Relaxed structures from a DFT study of the reaction Si(SiH3)4(g) + H* → Si(SiH3)3* + SiH4(g) (exchange with a surface group; the two bonds swap partners) at a surface Si atom on H-covered Si(001)-2×1

They can include metastable forms, forms that only their symmetry keeps from distorting, and reference structures, such as a clean host or a free molecule. Many lattices were held, and may come from another functional. Learned potentials proposed many of the starting structures, and made any amorphous part.

A slab (60 H and 117 Si atoms), relaxed in r2SCAN+rVV10 with the first 64 atoms held:
177
Lattice="15.3748 0 0 0 15.3748 0 0 0 30" pbc="T T F"
H 1.922 0.789 6
H 5.766 0.789 6
H 9.609 0.789 6
H 13.453 0.789 6
H 1.922 3.055 6
H 5.766 3.055 6
H 9.609 3.055 6
H 13.453 3.055 6
H 1.922 4.633 6
H 5.766 4.633 6
H 9.609 4.633 6
H 13.453 4.633 6
H 1.922 6.899 6
H 5.766 6.899 6
H 9.609 6.899 6
H 13.453 6.899 6
H 1.922 8.476 6
H 5.766 8.476 6
H 9.609 8.476 6
H 13.453 8.476 6
H 1.922 10.742 6
H 5.766 10.742 6
H 9.609 10.742 6
H 13.453 10.742 6
H 1.922 12.32 6
H 5.766 12.32 6
H 9.609 12.32 6
H 13.453 12.32 6
H 1.922 14.586 6
H 5.766 14.586 6
H 9.609 14.586 6
H 13.453 14.586 6
Si 1.922 1.922 6.968
Si 5.766 1.922 6.968
Si 9.609 1.922 6.968
Si 13.453 1.922 6.968
Si 1.922 5.766 6.968
Si 5.766 5.766 6.968
Si 9.609 5.766 6.968
Si 13.453 5.766 6.968
Si 1.922 9.609 6.968
Si 5.766 9.609 6.968
Si 9.609 9.609 6.968
Si 13.453 9.609 6.968
Si 1.922 13.453 6.968
Si 5.766 13.453 6.968
Si 9.609 13.453 6.968
Si 13.453 13.453 6.968
Si 0 1.922 8.327
Si 3.844 1.922 8.327
Si 7.687 1.922 8.327
Si 11.531 1.922 8.327
Si 0 5.766 8.327
Si 3.844 5.766 8.327
Si 7.687 5.766 8.327
Si 11.531 5.766 8.327
Si 0 9.609 8.327
Si 3.844 9.609 8.327
Si 7.687 9.609 8.327
Si 11.531 9.609 8.327
Si 0 13.453 8.327
Si 3.844 13.453 8.327
Si 7.687 13.453 8.327
Si 11.531 13.453 8.327
Si 3.876 0 9.682
Si 7.653 0 9.682
Si 11.564 0 9.682
Si 15.342 0 9.682
Si 3.877 3.844 9.682
Si 7.654 3.844 9.683
Si 11.564 3.843 9.681
Si 15.343 3.844 9.682
Si 3.877 7.687 9.683
Si 7.655 7.687 9.684
Si 11.562 7.687 9.684
Si 15.342 7.687 9.683
Si 3.876 11.531 9.682
Si 7.653 11.531 9.683
Si 11.563 11.531 9.681
Si 15.343 11.531 9.681
Si 1.922 0 10.955
Si 9.609 0 10.951
Si 1.923 3.844 10.954
Si 9.61 3.845 10.953
Si 1.922 7.687 10.955
Si 9.609 7.687 10.96
Si 1.922 11.531 10.954
Si 9.609 11.531 10.952
Si 5.764 0 11.122
Si 13.453 0 11.122
Si 5.764 3.846 11.124
Si 13.453 3.842 11.12
Si 5.766 7.687 11.126
Si 13.452 7.687 11.124
Si 5.764 11.53 11.123
Si 13.453 11.533 11.119
Si 1.921 1.922 12.269
Si 9.609 1.921 12.264
Si 1.924 5.765 12.269
Si 9.611 5.763 12.274
Si 1.924 9.61 12.268
Si 9.61 9.613 12.27
Si 1.922 13.452 12.269
Si 9.609 13.453 12.265
Si 5.764 1.922 12.522
Si 13.452 1.922 12.522
Si 5.766 5.766 12.53
Si 13.452 5.761 12.521
Si 5.764 9.609 12.527
Si 13.453 9.614 12.519
Si 5.764 13.453 12.523
Si 13.452 13.453 12.522
Si 0.108 1.922 13.761
Si 3.733 1.923 13.763
Si 7.797 1.922 13.756
Si 11.419 1.922 13.758
Si 0.108 5.763 13.757
Si 3.734 5.766 13.767
Si 7.798 5.762 13.769
Si 11.426 5.762 13.766
Si 0.108 9.612 13.756
Si 3.733 9.61 13.766
Si 7.797 9.614 13.764
Si 11.425 9.616 13.76
Si 0.109 13.453 13.76
Si 3.733 13.452 13.763
Si 7.797 13.453 13.757
Si 11.419 13.453 13.759
Si 0.716 0 14.978
Si 3.124 0 14.979
Si 8.403 0.001 14.973
Si 10.81 0 14.976
Si 0.717 3.844 14.979
Si 3.124 3.844 14.983
Si 8.403 3.837 14.984
Si 10.812 3.838 14.985
Si 0.707 7.688 14.971
Si 3.112 7.689 14.978
Si 8.429 7.691 14.964
Si 10.833 7.692 14.976
Si 0.716 11.531 14.979
Si 3.124 11.531 14.983
Si 8.402 11.536 14.983
Si 10.811 11.535 14.983
H 0.182 -0.001 16.372
H 3.656 0 16.374
H 7.866 0 16.366
H 11.344 0 16.37
H 0.18 3.845 16.372
H 3.658 3.845 16.377
H 7.856 3.821 16.372
H 11.355 3.819 16.375
H 0.171 7.689 16.365
H 3.617 7.693 16.382
H 7.927 7.699 16.366
H 11.372 7.701 16.368
H 0.181 11.529 16.372
H 3.657 11.528 16.378
H 7.855 11.546 16.371
H 11.354 11.547 16.373
H 9.607 5.803 17.306
H 5.838 6.478 17.426
H 5.902 8.892 17.409
H 9.62 9.643 17.495
Si 6 7.687 18.274
Si 9.355 5.802 18.77
Si 9.256 9.596 18.935
H 8.667 4.534 19.125
H 4.884 7.72 19.257
H 8.438 10.794 19.253
Si 8.063 7.643 19.397
H 10.666 5.843 19.47
H 10.507 9.645 19.736
Si 7.685 7.477 21.698
H 6.696 6.402 21.968
H 7.152 8.753 22.239
H 8.945 7.149 22.412

A slab (60 H and 117 Si atoms), relaxed in r2SCAN+rVV10 with the first 64 atoms held:
177
Lattice="15.3748 0 0 0 15.3748 0 0 0 30" pbc="T T F"
H 1.922 0.789 6
H 5.766 0.789 6
H 9.609 0.789 6
H 13.453 0.789 6
H 1.922 3.055 6
H 5.766 3.055 6
H 9.609 3.055 6
H 13.453 3.055 6
H 1.922 4.633 6
H 5.766 4.633 6
H 9.609 4.633 6
H 13.453 4.633 6
H 1.922 6.899 6
H 5.766 6.899 6
H 9.609 6.899 6
H 13.453 6.899 6
H 1.922 8.476 6
H 5.766 8.476 6
H 9.609 8.476 6
H 13.453 8.476 6
H 1.922 10.742 6
H 5.766 10.742 6
H 9.609 10.742 6
H 13.453 10.742 6
H 1.922 12.32 6
H 5.766 12.32 6
H 9.609 12.32 6
H 13.453 12.32 6
H 1.922 14.586 6
H 5.766 14.586 6
H 9.609 14.586 6
H 13.453 14.586 6
Si 1.922 1.922 6.968
Si 5.766 1.922 6.968
Si 9.609 1.922 6.968
Si 13.453 1.922 6.968
Si 1.922 5.766 6.968
Si 5.766 5.766 6.968
Si 9.609 5.766 6.968
Si 13.453 5.766 6.968
Si 1.922 9.609 6.968
Si 5.766 9.609 6.968
Si 9.609 9.609 6.968
Si 13.453 9.609 6.968
Si 1.922 13.453 6.968
Si 5.766 13.453 6.968
Si 9.609 13.453 6.968
Si 13.453 13.453 6.968
Si 0 1.922 8.327
Si 3.844 1.922 8.327
Si 7.687 1.922 8.327
Si 11.531 1.922 8.327
Si 0 5.766 8.327
Si 3.844 5.766 8.327
Si 7.687 5.766 8.327
Si 11.531 5.766 8.327
Si 0 9.609 8.327
Si 3.844 9.609 8.327
Si 7.687 9.609 8.327
Si 11.531 9.609 8.327
Si 0 13.453 8.327
Si 3.844 13.453 8.327
Si 7.687 13.453 8.327
Si 11.531 13.453 8.327
Si 3.875 0 9.68
Si 7.653 0 9.68
Si 11.565 0 9.678
Si 15.34 0.001 9.679
Si 3.881 3.845 9.685
Si 7.654 3.845 9.684
Si 11.564 3.843 9.68
Si 15.345 3.843 9.68
Si 3.88 7.688 9.686
Si 7.653 7.687 9.687
Si 11.561 7.688 9.683
Si 15.344 7.687 9.683
Si 3.881 11.528 9.686
Si 7.651 11.53 9.683
Si 11.557 11.529 9.684
Si 15.344 11.533 9.678
Si 1.92 0.004 10.949
Si 9.61 15.371 10.946
Si 1.924 3.846 10.953
Si 9.61 3.845 10.953
Si 1.925 7.688 10.956
Si 9.608 7.687 10.961
Si 1.922 11.532 10.951
Si 9.6 11.523 10.96
Si 5.764 0 11.119
Si 13.452 0.002 11.117
Si 13.455 3.841 11.114
Si 5.769 3.851 11.132
Si 5.767 7.689 11.136
Si 13.452 7.687 11.119
Si 5.77 11.52 11.135
Si 13.454 11.538 11.111
Si 1.921 1.923 12.266
Si 9.609 1.917 12.257
Si 1.929 5.766 12.271
Si 9.617 5.764 12.273
Si 1.924 9.613 12.267
Si 9.59 9.603 12.286
Si 1.917 13.457 12.259
Si 9.61 13.452 12.261
Si 5.762 1.922 12.521
Si 13.452 1.922 12.517
Si 5.773 5.772 12.545
Si 13.457 5.758 12.512
Si 13.456 9.619 12.504
Si 5.764 13.453 12.519
Si 13.451 13.456 12.515
Si 5.776 9.601 12.556
Si 7.798 1.914 13.748
Si 11.419 1.919 13.75
Si 0.103 9.615 13.749
Si 11.43 9.627 13.735
Si 3.729 13.459 13.749
Si 7.798 13.453 13.75
Si 0.106 1.923 13.755
Si 3.731 1.924 13.762
Si 0.108 5.764 13.752
Si 3.734 5.768 13.777
Si 7.816 5.772 13.779
Si 11.437 5.757 13.759
Si 3.73 9.613 13.772
Si 7.802 9.583 13.828
Si 0.105 13.457 13.752
Si 11.421 13.455 13.755
Si 10.871 7.704 14.949
Si 0.713 0.001 14.974
Si 3.121 0 14.975
Si 10.812 0.001 14.972
Si 0.709 3.844 14.974
Si 3.115 3.841 14.983
Si 8.405 3.83 14.968
Si 10.815 3.834 14.977
Si 0.694 7.691 14.967
Si 3.096 7.693 14.977
Si 0.705 11.536 14.969
Si 3.11 11.544 14.967
Si 8.411 11.543 14.982
Si 10.819 11.535 14.977
Si 8.405 15.371 14.973
Si 8.469 7.656 15.061
H 11.448 7.75 16.323
H 0.177 0 16.367
H 11.35 0 16.365
H 0.172 3.842 16.367
H 3.632 3.822 16.383
H 7.847 3.81 16.351
H 11.36 3.802 16.365
H 5.53 5.706 16.412
H 0.156 7.693 16.36
H 3.592 7.7 16.381
H 0.168 11.535 16.362
H 11.361 11.531 16.368
H 3.631 11.587 16.364
H 7.878 11.593 16.373
H 3.655 15.368 16.37
H 7.869 15.369 16.366
H 5.393 9.615 17.149
Si 8.016 7.36 17.358
Si 5.985 6.242 17.723
H 10.934 6.018 17.887
H 9.124 4.478 18.299
H 4.894 7.059 18.305
Si 9.548 5.895 18.397
H 9.906 9.633 18.351
H 3.333 9.758 18.411
Si 4.785 10.056 18.429
H 7.645 10.445 18.38
H 6.232 5.09 18.631
Si 8.494 9.26 18.64
H 5.002 11.511 18.604
H 5.419 9.329 19.554
H 9.553 6.272 19.837
H 8.386 8.901 20.077

A slab (60 H and 117 Si atoms), relaxed in r2SCAN+rVV10 with the first 64 atoms held:
177
Lattice="15.3748 0 0 0 15.3748 0 0 0 30" pbc="T T F"
H 1.922 0.789 6
H 5.766 0.789 6
H 9.609 0.789 6
H 13.453 0.789 6
H 1.922 3.055 6
H 5.766 3.055 6
H 9.609 3.055 6
H 13.453 3.055 6
H 1.922 4.633 6
H 5.766 4.633 6
H 9.609 4.633 6
H 13.453 4.633 6
H 1.922 6.899 6
H 5.766 6.899 6
H 9.609 6.899 6
H 13.453 6.899 6
H 1.922 8.476 6
H 5.766 8.476 6
H 9.609 8.476 6
H 13.453 8.476 6
H 1.922 10.742 6
H 5.766 10.742 6
H 9.609 10.742 6
H 13.453 10.742 6
H 1.922 12.32 6
H 5.766 12.32 6
H 9.609 12.32 6
H 13.453 12.32 6
H 1.922 14.586 6
H 5.766 14.586 6
H 9.609 14.586 6
H 13.453 14.586 6
Si 1.922 1.922 6.968
Si 5.766 1.922 6.968
Si 9.609 1.922 6.968
Si 13.453 1.922 6.968
Si 1.922 5.766 6.968
Si 5.766 5.766 6.968
Si 9.609 5.766 6.968
Si 13.453 5.766 6.968
Si 1.922 9.609 6.968
Si 5.766 9.609 6.968
Si 9.609 9.609 6.968
Si 13.453 9.609 6.968
Si 1.922 13.453 6.968
Si 5.766 13.453 6.968
Si 9.609 13.453 6.968
Si 13.453 13.453 6.968
Si 0 1.922 8.327
Si 3.844 1.922 8.327
Si 7.687 1.922 8.327
Si 11.531 1.922 8.327
Si 0 5.766 8.327
Si 3.844 5.766 8.327
Si 7.687 5.766 8.327
Si 11.531 5.766 8.327
Si 0 9.609 8.327
Si 3.844 9.609 8.327
Si 7.687 9.609 8.327
Si 11.531 9.609 8.327
Si 0 13.453 8.327
Si 3.844 13.453 8.327
Si 7.687 13.453 8.327
Si 11.531 13.453 8.327
Si 3.877 0 9.682
Si 7.654 0 9.682
Si 11.562 0 9.682
Si 15.34 0 9.68
Si 3.876 3.844 9.682
Si 7.654 3.844 9.682
Si 11.564 3.843 9.681
Si 15.342 3.844 9.682
Si 3.877 7.687 9.683
Si 7.653 7.687 9.683
Si 11.564 7.688 9.682
Si 15.344 7.687 9.683
Si 3.876 11.531 9.682
Si 7.654 11.531 9.682
Si 11.564 11.531 9.681
Si 15.342 11.531 9.682
Si 9.608 0 10.954
Si 1.922 3.844 10.954
Si 9.609 3.842 10.951
Si 1.924 7.687 10.958
Si 9.609 7.688 10.954
Si 1.922 11.53 10.953
Si 9.609 11.532 10.952
Si 1.92 15.373 10.95
Si 5.766 0 11.123
Si 13.451 0 11.12
Si 5.764 3.843 11.123
Si 13.452 3.843 11.12
Si 5.765 7.687 11.126
Si 13.453 7.687 11.121
Si 5.764 11.531 11.124
Si 13.452 11.531 11.12
Si 1.918 1.919 12.263
Si 9.609 1.922 12.268
Si 1.925 5.764 12.273
Si 9.609 5.763 12.264
Si 1.923 9.61 12.27
Si 9.608 9.612 12.266
Si 1.92 13.453 12.265
Si 9.608 13.453 12.268
Si 5.765 1.922 12.524
Si 13.451 1.92 12.52
Si 5.763 5.763 12.527
Si 13.452 5.764 12.52
Si 5.762 9.61 12.527
Si 13.451 9.61 12.519
Si 5.765 13.453 12.525
Si 13.451 13.453 12.52
Si 0.106 1.92 13.756
Si 3.729 1.917 13.754
Si 7.797 1.924 13.762
Si 11.422 1.922 13.76
Si 0.106 5.763 13.759
Si 3.735 5.761 13.774
Si 7.797 5.76 13.757
Si 11.422 5.765 13.757
Si 0.106 9.61 13.757
Si 3.733 9.611 13.77
Si 7.795 9.616 13.76
Si 11.421 9.611 13.758
Si 0.107 13.453 13.757
Si 3.731 13.454 13.758
Si 7.797 13.453 13.764
Si 11.421 13.453 13.759
Si 0.713 -0.001 14.976
Si 3.12 -0.001 14.977
Si 8.407 0.002 14.978
Si 10.814 0 14.977
Si 0.711 3.84 14.976
Si 3.117 3.832 14.976
Si 8.412 3.844 14.981
Si 10.817 3.845 14.978
Si 0.707 7.687 14.975
Si 3.113 7.687 14.978
Si 8.41 7.688 14.956
Si 10.817 7.688 14.975
Si 0.711 11.532 14.976
Si 3.118 11.537 14.979
Si 8.411 11.533 14.982
Si 10.816 11.532 14.978
H 7.851 7.685 16.34
H 3.655 0.003 16.37
H 7.876 0.012 16.373
H 0.177 3.838 16.37
H 3.643 3.799 16.371
H 7.889 3.844 16.379
H 11.351 3.848 16.372
H 5.751 5.778 16.445
H 0.175 7.689 16.37
H 3.623 7.691 16.381
H 11.353 7.687 16.367
H 0.177 11.533 16.37
H 7.887 11.538 16.379
H 11.35 11.532 16.372
H 3.644 11.557 16.376
H 0.179 15.372 16.369
H 11.348 15.372 16.371
H 5.78 9.526 16.492
Si 5.546 5.736 17.919
Si 5.599 9.541 17.968
H 4.087 5.699 18.194
H 9.328 6.392 18.206
H 9.359 8.805 18.271
H 4.147 9.635 18.268
H 6.159 4.489 18.445
H 6.271 10.748 18.514
Si 8.818 7.586 18.928
Si 6.471 7.612 18.956
H 9.329 7.545 20.324
Si 5.788 7.617 21.19
H 4.306 7.628 21.282
H 6.302 6.416 21.897
H 6.314 8.825 21.874

A slab (60 H and 117 Si atoms), relaxed in r2SCAN+rVV10 with the first 64 atoms held:
177
Lattice="15.3748 0 0 0 15.3748 0 0 0 30" pbc="T T F"
H 1.922 0.789 6
H 5.766 0.789 6
H 9.609 0.789 6
H 13.453 0.789 6
H 1.922 3.055 6
H 5.766 3.055 6
H 9.609 3.055 6
H 13.453 3.055 6
H 1.922 4.633 6
H 5.766 4.633 6
H 9.609 4.633 6
H 13.453 4.633 6
H 1.922 6.899 6
H 5.766 6.899 6
H 9.609 6.899 6
H 13.453 6.899 6
H 1.922 8.476 6
H 5.766 8.476 6
H 9.609 8.476 6
H 13.453 8.476 6
H 1.922 10.742 6
H 5.766 10.742 6
H 9.609 10.742 6
H 13.453 10.742 6
H 1.922 12.32 6
H 5.766 12.32 6
H 9.609 12.32 6
H 13.453 12.32 6
H 1.922 14.586 6
H 5.766 14.586 6
H 9.609 14.586 6
H 13.453 14.586 6
Si 1.922 1.922 6.968
Si 5.766 1.922 6.968
Si 9.609 1.922 6.968
Si 13.453 1.922 6.968
Si 1.922 5.766 6.968
Si 5.766 5.766 6.968
Si 9.609 5.766 6.968
Si 13.453 5.766 6.968
Si 1.922 9.609 6.968
Si 5.766 9.609 6.968
Si 9.609 9.609 6.968
Si 13.453 9.609 6.968
Si 1.922 13.453 6.968
Si 5.766 13.453 6.968
Si 9.609 13.453 6.968
Si 13.453 13.453 6.968
Si 0 1.922 8.327
Si 3.844 1.922 8.327
Si 7.687 1.922 8.327
Si 11.531 1.922 8.327
Si 0 5.766 8.327
Si 3.844 5.766 8.327
Si 7.687 5.766 8.327
Si 11.531 5.766 8.327
Si 0 9.609 8.327
Si 3.844 9.609 8.327
Si 7.687 9.609 8.327
Si 11.531 9.609 8.327
Si 0 13.453 8.327
Si 3.844 13.453 8.327
Si 7.687 13.453 8.327
Si 11.531 13.453 8.327
Si 3.876 0 9.682
Si 7.653 0 9.682
Si 11.563 0 9.68
Si 15.341 0.001 9.681
Si 3.876 3.843 9.682
Si 7.653 3.843 9.681
Si 11.564 3.843 9.681
Si 15.342 3.843 9.681
Si 3.877 7.688 9.684
Si 7.654 7.688 9.684
Si 11.562 7.688 9.683
Si 15.343 7.688 9.683
Si 3.877 11.531 9.683
Si 7.654 11.53 9.683
Si 11.563 11.531 9.681
Si 15.342 11.53 9.682
Si 1.92 0.002 10.951
Si 9.609 -0.001 10.951
Si 1.921 3.844 10.953
Si 9.608 3.841 10.95
Si 1.923 7.689 10.956
Si 9.608 7.689 10.957
Si 1.922 11.53 10.955
Si 9.609 11.53 10.954
Si 5.764 0 11.122
Si 13.452 0.002 11.119
Si 5.764 3.843 11.122
Si 13.453 3.842 11.119
Si 5.765 7.689 11.127
Si 13.452 7.687 11.121
Si 5.765 11.529 11.125
Si 13.452 11.531 11.12
Si 1.921 1.922 12.267
Si 9.609 1.92 12.265
Si 1.921 5.765 12.267
Si 9.607 5.761 12.264
Si 1.926 9.609 12.273
Si 9.609 9.611 12.274
Si 1.918 13.455 12.263
Si 9.608 13.453 12.264
Si 5.763 1.922 12.523
Si 13.451 1.922 12.522
Si 5.763 5.764 12.523
Si 13.452 5.762 12.519
Si 5.764 9.61 12.534
Si 13.451 9.609 12.52
Si 5.764 13.452 12.522
Si 13.45 13.455 12.517
Si 0.108 1.922 13.759
Si 3.731 1.922 13.762
Si 7.796 1.919 13.756
Si 11.419 1.922 13.76
Si 0.107 5.764 13.758
Si 3.731 5.764 13.761
Si 7.794 5.759 13.758
Si 11.421 5.759 13.753
Si 0.106 9.608 13.757
Si 3.734 9.61 13.777
Si 7.797 9.614 13.771
Si 11.425 9.61 13.765
Si 0.104 13.456 13.755
Si 3.729 13.456 13.755
Si 7.797 13.453 13.758
Si 11.421 13.454 13.755
Si 0.713 0 14.977
Si 3.121 0 14.978
Si 8.404 -0.001 14.976
Si 10.811 -0.001 14.976
Si 0.715 3.843 14.978
Si 3.123 3.844 14.981
Si 8.403 3.838 14.977
Si 10.81 3.843 14.978
Si 0.71 7.686 14.976
Si 3.117 7.681 14.981
Si 8.419 7.681 14.962
Si 10.823 7.68 14.973
Si 0.705 11.534 14.972
Si 3.108 11.541 14.973
Si 8.414 11.539 14.982
Si 10.82 11.536 14.98
H 0.179 3.843 16.371
H 3.657 3.845 16.375
H 7.866 3.827 16.368
H 11.346 3.847 16.372
H 0.175 7.685 16.37
H 3.639 7.657 16.378
H 7.892 7.677 16.358
H 11.358 7.663 16.366
H 5.721 9.701 16.368
H 0.174 11.536 16.367
H 11.359 11.548 16.371
H 3.618 11.578 16.375
H 7.889 11.563 16.379
H 0.179 15.373 16.37
H 3.655 15.369 16.372
H 7.869 15.372 16.37
H 11.346 15.372 16.37
H 5.964 6.187 17.233
H 9.535 9.557 17.309
Si 5.541 9.938 17.827
H 5.77 11.378 18.109
H 4.142 9.597 18.192
H 8.013 5.658 18.396
Si 6.703 6.348 18.512
Si 9.219 9.329 18.743
Si 7.017 8.61 19.053
H 10.168 8.316 19.273
H 9.426 10.61 19.469
H 5.917 5.686 19.586
Si 6.517 8.882 21.32
H 5.109 8.493 21.583
H 6.708 10.297 21.726
H 7.404 8.028 22.151

A slab (56 H and 116 Si atoms), relaxed in r2SCAN+rVV10 with the first 64 atoms held:
172
Lattice="15.3748 0 0 0 15.3748 0 0 0 30" pbc="T T F"
H 1.922 0.789 6
H 5.766 0.789 6
H 9.609 0.789 6
H 13.453 0.789 6
H 1.922 3.055 6
H 5.766 3.055 6
H 9.609 3.055 6
H 13.453 3.055 6
H 1.922 4.633 6
H 5.766 4.633 6
H 9.609 4.633 6
H 13.453 4.633 6
H 1.922 6.899 6
H 5.766 6.899 6
H 9.609 6.899 6
H 13.453 6.899 6
H 1.922 8.476 6
H 5.766 8.476 6
H 9.609 8.476 6
H 13.453 8.476 6
H 1.922 10.742 6
H 5.766 10.742 6
H 9.609 10.742 6
H 13.453 10.742 6
H 1.922 12.32 6
H 5.766 12.32 6
H 9.609 12.32 6
H 13.453 12.32 6
H 1.922 14.586 6
H 5.766 14.586 6
H 9.609 14.586 6
H 13.453 14.586 6
Si 1.922 1.922 6.968
Si 5.766 1.922 6.968
Si 9.609 1.922 6.968
Si 13.453 1.922 6.968
Si 1.922 5.766 6.968
Si 5.766 5.766 6.968
Si 9.609 5.766 6.968
Si 13.453 5.766 6.968
Si 1.922 9.609 6.968
Si 5.766 9.609 6.968
Si 9.609 9.609 6.968
Si 13.453 9.609 6.968
Si 1.922 13.453 6.968
Si 5.766 13.453 6.968
Si 9.609 13.453 6.968
Si 13.453 13.453 6.968
Si 0 1.922 8.327
Si 3.844 1.922 8.327
Si 7.687 1.922 8.327
Si 11.531 1.922 8.327
Si 0 5.766 8.327
Si 3.844 5.766 8.327
Si 7.687 5.766 8.327
Si 11.531 5.766 8.327
Si 0 9.609 8.327
Si 3.844 9.609 8.327
Si 7.687 9.609 8.327
Si 11.531 9.609 8.327
Si 0 13.453 8.327
Si 3.844 13.453 8.327
Si 7.687 13.453 8.327
Si 11.531 13.453 8.327
Si 3.877 0 9.682
Si 7.653 0 9.682
Si 11.563 0 9.678
Si 15.343 0 9.679
Si 3.877 3.844 9.683
Si 7.654 3.844 9.683
Si 11.563 3.844 9.681
Si 15.342 3.844 9.682
Si 3.878 7.687 9.685
Si 7.651 7.687 9.685
Si 11.562 7.688 9.68
Si 15.345 7.687 9.682
Si 3.877 11.53 9.683
Si 7.653 11.531 9.683
Si 11.563 11.53 9.682
Si 15.342 11.531 9.682
Si 9.61 0 10.949
Si 1.921 0 10.95
Si 1.922 3.845 10.953
Si 9.609 3.845 10.954
Si 1.924 7.688 10.958
Si 9.608 7.686 10.953
Si 1.922 11.53 10.955
Si 9.608 11.529 10.955
Si 5.764 0 11.124
Si 13.452 -0.001 11.113
Si 5.765 3.846 11.126
Si 13.452 3.845 11.12
Si 5.763 7.687 11.133
Si 13.453 7.687 11.116
Si 5.765 11.53 11.126
Si 13.452 11.529 11.12
Si 1.92 1.921 12.263
Si 9.61 1.92 12.263
Si 1.925 5.765 12.271
Si 9.61 5.767 12.269
Si 1.924 9.61 12.273
Si 9.605 9.605 12.27
Si 1.921 13.454 12.264
Si 9.611 13.455 12.263
Si 5.763 1.923 12.525
Si 13.452 1.917 12.511
Si 5.765 5.764 12.537
Si 13.452 5.769 12.518
Si 5.764 9.611 12.535
Si 13.451 9.605 12.518
Si 5.763 13.452 12.525
Si 13.451 13.455 12.514
Si 0.103 1.918 13.75
Si 3.728 1.92 13.76
Si 7.8 1.92 13.757
Si 11.426 1.918 13.75
Si 0.106 5.766 13.755
Si 3.731 5.759 13.775
Si 7.803 5.769 13.768
Si 11.424 5.768 13.758
Si 0.105 9.607 13.758
Si 3.732 9.615 13.775
Si 7.799 9.603 13.772
Si 11.421 9.606 13.756
Si 0.104 13.455 13.751
Si 3.728 13.454 13.762
Si 7.799 13.456 13.755
Si 11.425 13.456 13.755
Si 0.71 0 14.973
Si 3.117 0 14.978
Si 8.408 0 14.977
Si 10.816 0.001 14.974
Si 0.698 3.839 14.968
Si 3.101 3.834 14.981
Si 8.43 3.839 14.968
Si 10.83 3.84 14.969
Si 0.71 7.686 14.979
Si 3.119 7.687 14.982
Si 8.39 7.684 15.021
Si 10.808 7.687 14.979
Si 0.699 11.535 14.971
Si 3.102 11.54 14.981
Si 8.425 11.537 14.967
Si 10.826 11.532 14.969
H 5.637 5.275 16.224
H 5.648 10.077 16.348
H 0.172 0 16.366
H 3.648 0.002 16.373
H 7.875 -0.001 16.371
H 11.351 0.006 16.368
H 0.163 3.837 16.362
H 3.598 3.81 16.386
H 7.936 3.817 16.374
H 11.36 3.836 16.365
H 0.171 7.684 16.371
H 3.651 7.689 16.379
H 11.364 7.691 16.365
H 0.163 11.54 16.364
H 11.352 11.527 16.367
H 3.602 11.564 16.386
H 7.927 11.566 16.371
Si 7.495 7.653 17.204
Si 6.08 5.812 17.537
Si 6.158 9.529 17.631
H 6.759 4.726 18.288
H 4.88 6.23 18.307
H 6.896 10.598 18.348
H 10.025 6.301 18.543
H 5.001 9.121 18.467
H 10.071 8.713 18.733
Si 9.2 7.512 18.787
H 8.607 7.416 20.147
